At the SevenNet-l3i5+D3(BJ) (machine-learned potential) level, AlAs4GaIn4P2 in Cm, #8 shows a volume per atom of 25.6 Å³/atom.